Y3Co2Zn (P4/mmm), (110) surface, 9.4 Å film
functional: PBEsol
⟨d$_{NN}$⟩: 2.703 Å
film thickness (nucleus to nucleus): 7.269 Å
minimum interatomic distance: 2.552 Å